Task: estimate the PBEsol result for As2 Ba1 Ca1 Li2 (space group P3̄m1, No. 164).
Answer: CBM effective mass 0.42 m_0